When KYF4 (space group R-3m, #166) is calculated with GGA-PBE, the elastic constant C33 is 68.69 GPa, the elastic constant C44 is 25.38 GPa, the Poisson's ratio (Hill average) is 0.271, the longitudinal speed of sound in a polycrystal is 4.953 km/s, the transverse speed of sound in a polycrystal is 2.776 km/s and the elastic Debye temperature is 361.5 K.